Q: What does DFT-LDA give for Au$_{2}$SrB$_{2}$ (Fddd, orthorhombic)?
A: The DOS near E$_{F}$ (about ±0.2 eV) is 0.380 states/eV per atom.

Task: estimate the MS2 result for Cu$_{2}$PdMg$_{4}$ (R$\bar{3}$m, rhombohedral).
Answer: DOS near E$_{F}$ (about ±0.2 eV) 0.365 states/eV per atom

Q: What does r2SCAN+D3(BJ) give for TiPt2S2Se4 (P-3m1)?
A: The DOS near E$_{F}$ (about ±0.2 eV) is 0.247 states/eV per atom.

Q: What does optB88-vdW+SOC give for FeBe$_{5}$ (F$\bar{4}$3m, cubic) (uniaxial strain ∥ [001]: +3%, transverse dimensions constant)?
A: The DOS near E$_{F}$ (about ±0.2 eV) is 0.547 states/eV per atom, the maximum site-projected spin moment is 1.293 Bohr magnetons and the highest atom-resolved orbital moment m$_{L}$ in absolute value is 0.112 Bohr magnetons.

Task: estimate the HSE06 hybrid DFT result for Ni$_{3}$Co (P4/nmm, tetragonal) (remark: doubtful: the cell isn't fully relaxed).
Answer: DOS near E$_{F}$ (about ±0.2 eV) 0.492 states/eV per atom, spin polarization around the Fermi energy -50.61 % and maximum site-projected spin moment 2.086 Bohr magnetons
Experiment gives Ni3Co (Fm-3m) an ordered moment of 1.9 μB (for Co, neutron diffraction).

Task: estimate the r2SCAN+D3(BJ) result for Nb2Se (P4/nmm) (+2% biaxial strain in the (001) plane, other dimensions held).
Answer: DOS near E$_{F}$ (about ±0.2 eV) 0.577 states/eV per atom, total energy per atom referenced to zero strain 16.68 meV per atom and ⟨σ$_{∥}$⟩ (tension positive) 6.827 GPa

Task: estimate the DFT-LDA result for Nb$_{3}$TiB$_{4}$ (Pmm2, orthorhombic).
Answer: DOS near E$_{F}$ (about ±0.2 eV) 0.285 states/eV per atom

Task: estimate the M06-SX result for A15 IrMo$_{3}$.
Answer: DOS near E$_{F}$ (about ±0.2 eV) 0.545 states/eV per atom